## TiCo2Zn [Fm-3m]
r²SCAN results
atomic volume: 12.2 Å³ per atom

## rhombohedral Ba₃NaSbO₆ [R-3c]
HSE06 results
calculated lowest direct bandgap: 4.89 eV
calculated E_gap with SO coupling: 4.75 eV
density: 5.98 g cm⁻³
E_compound − E_competing phases: -103 meV per atom

## tetragonal Ti₅Hf₂ScN₈ [I4/mmm], wavelength: 633, thickness: 10
GGA-PBEsol results
minimum plasma frequency over polarization directions: 6.37 eV
principal plasma energy ratio ħω_p,mid/ħω_p,max: 1
energy width ΔE of the transparent range above the lowest plasmon resonance: 0.00 eV
reflectance at 633 nm: 80 %
quasi-static Q_LSPR (−ε1/ε2) at 633 nm: 2.79
CIE L*: 80

## CaPdSb [Pnma]
r2SCAN+rVV10, from the Fermi surface results
mean plasma frequency: 3.81 eV